First-principles data

| formula | symmetry | case | theory | remark | result |
|---|---|---|---|---|---|
| interstitial O at the asymmetric 35.4° grain boundary (1 -4 1)/(-11 -4 5) (Σ27) in fcc Ir | - | site ranked 3 of 123 from the most stable by a learned potential, 1.06 solute atoms per nm² | r²SCAN | the solute changed the boundary's structure | shortest O-Ir distance 2.01 Å; Bader charge of the O solute -0.92 e; Voronoi volume of the O solute 13.4 Å³ |
| In-Ga-Zn oxide (amorphous, 1:2:1 metal atomic ratio) | - | O atom (bonded to 1 In and 2 Ga at 1.85 to 2.20 Å), melt-quench model no. 6, without defects | HSE06 on r²SCAN geometries | such values missed their lab check; a learned potential made the glass | quadrupole coupling C_Q of ¹⁷O 3.11 MHz |
| V_O near the a-La2O3/a-HfO2 interface | - | a-HfO2 side, 1.3 Å from interface 1, local coordination 3 Hf + 1 La | HSE | one site in one model; a metastable level; the glass itself may hold the carrier; the defect moves or rebonds away from this site; a nearby site is lower; a lower state of another sort isn't counted; includes a wider rearrangement of the stack; a lower structure may be missing; this method missed its lab check; includes rebonding | vertical level above valence band of amorphous La2O3 (charge +1 to +2) 1.96 eV; mass-weighted displacement ΔQ between the charge states (+2/+1) 23.1 amu^½ Å |
| hexagonal La2O3 | P-3m1, #164 | Y substitutional on La neighboring an Y substitutional on La, charge +1, spin 1/2, about Cs symmetry, nucleus: La with 7 O at 2.35 to 2.74 Å, 4.76 Å from the atom with the most spin | PBEsol on HSE06 geometries | the isotropic part lacks core polarization | isotropic ¹³⁹La hyperfine coupling a -0.85 MHz; axial ¹³⁹La hyperfine coupling b (A∥ = a + 2b) 6.45 MHz |
| Ru(acac)2(CO)2 adsorbed on Ru(0001) precovered with 5.7 CO per nm² | - | 1.59 nm² cell, acac: acetylacetonate | optB88-vdW//rev-vdW-DF2 | the same calculation in rev-vdW-DF2 missed its lab check on clean surfaces | adsorption energy (negative if bound) -2.66 eV; change in adsorption energy from the clean surface (positive if weaker) 0.10 eV |
| Ta3N5 (amorphous) | - | reaction Ta-N + HCl → Ta-Cl + H-N of one molecule with one Ta-N bond, one bond selected for low product energy, r = 1.94 Å, CN(attacked Ta) = 5 N, CN(leaving N) = 3 Ta, angles to the bond at the leaving atom 100° and 102° | r²SCAN+rVV10 | a learned potential made the glass | calculated gap of the cell at Γ (before the molecule comes) 1.72 eV |
| a rearranged form of bare β-Ga2O3(010), after replacing 7.3 O per nm² by 2 F each | - | 1.37 nm² cell | r²SCAN+rVV10 | a rebuilt layer, which a real surface needn't reach | number of broken back bonds in the cell 10 |
| w-AlN | - | Be substitutional on Al neighboring a Sc substitutional on Al, charge +1, spin 1, about C1 symmetry, nucleus: Al with 4 N at 1.85 to 1.94 Å, 3.81 Å from the atom with the most spin | DD-PBE0 on HSE06 geometries | the isotropic part lacks core polarization | isotropic ²⁷Al hyperfine coupling a -13.1 MHz; axial ²⁷Al hyperfine coupling b (A∥ = a + 2b) 0.85 MHz |
| amorphous-Al2O3/β-Ga2O3(-201) stack | - | O atom (bonded to 1 H at 0.96 Å and 3 Ga at 1.95 to 2.22 Å; bonded to the added H; 3.2 Å into the β-Ga2O3 from the interface) at interstitial H (charge +1; 4.0 Å into the β-Ga2O3 from the interface) in a stack | HSE06 ΔSCF | atoms' shifts narrowly missed their lab check; one small model of the interface; the glass has partly ordered | core-level O 1s binding-energy shift (relative to the mean line inside the β-Ga2O3 without the defect) 2.33 eV |
| a-In-Zn-O (cation ratio In:Zn = 5:1) | - | In atom (bonded to 6 O; 3.65 Å from the defect) at an O vacancy holding two H (charge 0; as two H on metals; the missing O was bonded to 3 In; nearest metals In at 1.8 Å, In at 2.3 Å, In at 2.4 Å, In at 3.1 Å and In at 3.3 Å) | LAK on r²SCAN geometries | such values missed their lab check, which had only other elements; a learned potential made the glass | quadrupole coupling C_Q of ¹¹⁵In 196 MHz |
| reaction [TaF(OH)5]⁻ + HF ⇌ [TaOF2(OH)2(H2O)]⁻ + H2O in aqueous solution | - | - | ωB97M-V/SMD//B3LYP-D4 with no outer waters | not checked against measurements, and ωB97M-V/SMD's mean absolute error on binding constants is 9.3 log units | log10 of the equilibrium constant at 25 °C 10.5; standard Gibbs energy of reaction at 25 °C -60.0 kJ/mol |
| HCl adsorbed on CsCl-type RuSi(110), Ru/Si termination, Cl precoverage 8.2 nm⁻² | - | supercell area of 0.97 nm² | rev-vdW-DF2 | the surface itself rearranges; the layer has a lower arrangement that the search missed; the search may have missed a lower arrangement of the layer | net Bader charge on the adsorbate -0.02 e; work function change on adsorption 0.35 eV; highest harmonic wavenumber of the adsorbate 2652 cm-1 |
| the gas-phase dissociative electron attachment e⁻ + P(SMe)3 → P(SMe)2 + SMe⁻ | - | - | r²SCAN-D4//ωB97X-D3(BJ) | not checked against measurements | thermochemical threshold energy at 0 K 0.76 eV |
| RhSi | Pnma | Sn migration by the vacancy mechanism, on Si's site, paired with a vacancy of Si, axes b < a < c | RPBE on r²SCAN geometries | not checked against measurements; activation energies built on it missed their lab check | migration barrier (along [010]) 1.31 eV; upper bound on the migration barrier (in all three dimensions) 2.46 eV; top of the highest hop in which the guest moves (above the lowest guest-vacancy pair) 1.30 eV |
| (101) surface of α-cristobalite SiO2 with 4.9 Q³ silanols/nm² | - | band of the Si-O stretch of O bonded to Hf and Si (mixed with the Hf-O stretch of O bonded to Hf and Si; one mode per cell) at the reacting site before the step O-Hf(NEtMe)(OH)2* + H2O → O-Hf(OH)3* + HNEtMe (earlier: Hf(NEtMe)4 binds at O-H and loses NEtMe as HNEtMe, then H2O replaces the grafted group's NEtMe with OH, releasing HNEtMe (twice)), 1.6 nm² surface cell | r²SCAN+rVV10 | - | mean length of the stretching bonds 1.602 Å; Cartesian force constant between the bond's two atoms (along the bond) 27.5 eV/Å²; share of the named motion in the band 58 % |
| a 4-atom Mn cluster on bare InP(110) | - | unreacted with the surface | r²SCAN+rVV10 | this method missed its lab check; may include a change of the surface itself; an atom lies within the surface; rests on an intact structure that is metastable against reacting with the surface; its magnetic state differs between methods; the flat form isn't level | energy of the heaped or upright form less the flat-lying form -0.75 eV |
| InSb | F-43m, #216 | fully relaxed (111)[-1-12] shear deformation | r²SCAN | - | distance between the In-Sb neighbours that the load stretches most (at 17.5% shear strain) 2.881 Å; distance between the In-Sb neighbours that the load stretches most (at 21% shear strain) 2.902 Å; distance between the In-Sb neighbours that the load stretches most (at 24.5% shear strain) 2.927 Å; distance between the In-Sb neighbours that the load stretches most (at 28% shear strain) 2.958 Å; distance between the In-Sb neighbours that the load stretches most (at 31.5% shear strain) 2.994 Å; distance between the In-Sb neighbours that the load stretches most (at 35% shear strain) 3.024 Å |
| amorphous In-Ga-Zn oxide (In:Ga:Zn = 4:1:1) | - | O atom (bonded to 3 In; 2.54 Å from the defect) at an O vacancy with one H 2.5 Å away (charge -1; as H on metal; the missing O was bonded to 4 In; the metals nearest to the vacant site are In at 1.9 Å, In at 2.0 Å, In at 2.0 Å, In at 2.4 Å and In at 3.7 Å) | r²SCAN | such values missed their lab check; a learned potential made the glass; the structure isn't a minimum in HSE06; it may ionize in a larger cell; metals trap two of the electrons, and in HSE06 such forms are almost never as stable as charge +1; includes a lasting rearrangement of the glass | quadrupole coupling C_Q of ¹⁷O 5.67 MHz; field-gradient asymmetry η 0.40 |
| IrSi | Pnma, #62 | bound Ar–vacancy pair, with the vacancy on the Si site, | PBEsol on rescaled r²SCAN geometries | not checked against measurements; the small cell strains the interstitial, raising its energy | log10 of the vacancies per host atom needed to trap half of the Ar (100 °C) -46.9; log10 of the vacancies per host atom needed to trap half of the Ar (400 °C) -26.2; log10 of the vacancies per host atom needed to trap half of the Ar (800 °C) -16.6 |
| amorphous In-Ga-Zn oxide (In:Ga:Zn = 10:1:1) | - | O atom (neighbours In at 2.05 Å (which has 5 O), In at 2.15 Å (6 O), In at 2.22 Å (6 O); 2.71 Å from the defect) at interstitial H (charge -1; as H on metal; nearest metals In at 1.8 Å, Zn at 2.2 Å, In at 2.8 Å, In at 3.2 Å and In at 3.2 Å) | r²SCAN ΔSCF | not checked against measurements; a learned potential made the glass; usually not the lowest form at this charge; includes a lasting rearrangement of the glass; without the cell's charged background, about 0.2 eV higher per unit of positive charge | core-level O 1s binding-energy shift (relative to its element's mean in the defect-free film) -0.66 eV |
| bare Pt(111) | - | ordered monolayer of the phosphonic acid C6H6F9O3P (R-PO(OH)2 → RPO3H* + ½ H2, R = 1H,1H,2H,2H-perfluorohexyl) | BEEF-vdW on rev-vdW-DF2 geometries | not checked against measurements; a small difference, which magnifies errors | reaction energy per added molecule (on going from 2.50 to 3.00 per nm², negative if favourable) -0.9 eV; reaction energy per added molecule (on going from 3.00 to 3.75 per nm², negative if favourable) -0.9 eV |
| [Zn(C2H3N3)2(H2O)4]²⁺(aq) ⇌ [Zn(C2H2N3)(C2H3N3)(H2O)4]⁺(aq) + H⁺(aq) | - | ligand, in any protonation state: 1,2,4-triazole | ωB97M-V/SMD//B3LYP-D4 with no outer waters and a literature proton hydration energy | this method missed its lab check; the method's mean absolute error on like measurements is 4.1 log units | pKa at 25 °C 4.3; standard Gibbs energy of reaction at 25 °C 24.6 kJ/mol |
| amorphous HfO2 with 6.7 OH groups/nm² | - | surface O atom (bonded to H and Hf, and to Hf of the adsorbate; accepting an H bond from O, donating an H bond to O; 2.3 Å below the adsorbate-free surface's top heavy atom) beside the adsorbed product of the step O-H* + O-Hf(C5H5)(NMe2)2* → (O)2Hf(C5H5)(NMe2)* + HNMe2 (earlier: HfCp(NMe2)3 binds at O-H and loses NMe2 as HNMe2), 0.84 nm⁻² coverage | r²SCAN+rVV10 | one small patch, and a learned potential made the glass; the product may have lower forms | bond length O-H 0.97 Å; bond length O-Hf 2.33 Å; bond length O-Hf (to the adsorbate) 2.15 Å; hydrogen-bond length from H to its acceptor (accepted from O) 1.78 Å; hydrogen-bond length from H to its acceptor (donated to O) 2.22 Å |
| sphalerite (ZnS) | - | Al substitutional on Zn neighboring a S vacancy, ground-state configuration in each charge state | r²SCAN | the pair may not be bound; not checked against measurements | transition level above valence band (+1/-1) 1.99 eV; pressure coefficient of the transition level's height above the valence band (+1/-1) -38 meV/GPa; pressure coefficient of the transition level's depth below the conduction band (+1/-1) 96 meV/GPa |
| Ti(0001) with 0.8 I per nm² on its terrace | - | etch step *Ti + *I → TiI(g) (the Ti is an adatom, and takes I from the terrace), 1.19 nm² cell | rev-vdW-DF2//r²SCAN+rVV10 | not checked against measurements; its electronic state is in doubt; r2SCAN+rVV10's magnetism here may be an artefact; the open-shell product is less sure | reaction energy (to the separated products) 5.05 eV; desorption energy of the gaseous product 5.15 eV |
| fluorinated wurtzite ZnO(10-10), with 11.9 F per nm² | - | ligand transfer F* + PCl3 → Cl* + PFCl2, which hands Cl to a top Zn atom (originally bonded to 4 F and 1 O), 1.34 nm² cell | rev-vdW-DF2//r²SCAN+rVV10 | r2SCAN+rVV10 missed its lab check on barriers; a higher saddle may lie on the way; the barrier may be largely the molecule's release from another site; the product has a lower form; the surface is metastable, as it has a lower form | overall barrier (largest rise from any state to a later one, desorption included) 0.56 eV |
| O-vacancy defect near the La-doped HfO2/SiO2/Si(001) interfaces | - | 4.8 Å into the amorphous HfO2 from interface 2, the first interface of SiO2 with HfO2, total charge 0, reaction: the O vacancy + H2 → 2 H on its cations | r²SCAN + harmonic transition-state theory | one path at one site in one model; only H's modes are counted; no tunnelling; not checked against measurements | kinetic isotope effect on the reverse rate, hydrogen over deuterium (at 125 °C) 1.4; kinetic isotope effect on the reverse rate, hydrogen over deuterium (at 400 °C) 1.4 |
| gas-phase dissociation Hf(NMe2)3(O2CH) → Hf(NMe2)3 + O2CH | - | - | PBE0-D3(BJ)//ωB97X-D3(BJ) | not checked against measurements | bond dissociation energy at 0 K 5.69 eV |
| gas-phase dissociation Sn(dmae)2⁺ → Sn(dmae) + dmae⁺ (rearranged) | - | dmae: 2-dimethylaminoethoxo | ωB97M-V//ωB97X-D3(BJ) | not checked against measurements | dissociation energy at 0 K 1.89 eV |
| gas-phase dissociative ionization e⁻ + Pt(CO)2(PMe3) → Pt(CO)2⁺ + PMe3 + 2 e⁻ | - | - | PBE0-D3(BJ)//ωB97X-D3(BJ) | not checked against measurements | thermochemical threshold energy at 0 K 10.55 eV |
| Si dangling bond backed by two O and one Si near the SiO2/Si(110) interface | - | 1.4 Å into the amorphous SiO2 from interface 1, total charge 0, reaction: Si-F + H2O → Si-OH + HF | r²SCAN+rVV10 | one path at one site in one model; the products have a lower arrangement; not checked against measurements | reaction energy (final less initial state) 1.07 eV |
| Ti-for-Co substitution at the coincidence-site-lattice interface of CoSi2(111) (Si-terminated) and TaN(0001) (WC-type, N-terminated) | - | one solute per 0.86 nm² of interface, lattice-matched at 7:12 surface cells with a 10.9° twist, mismatch strain of -2.2% and -2.2% taken up by TaN | r²SCAN | this method missed its lab check; an idealized interface, with no sites tried inside the TaN; a lower structure may exist; the clean interface may be only metastable; the conductor would break within itself first; the fracture surfaces are metastable | Rice-Wang change in the work of separation per solute atom (negative if embrittling) (solute on the TaN fracture surface) -1.12 eV; change in the work of separation per area (solute on the TaN fracture surface) -0.21 J/m² |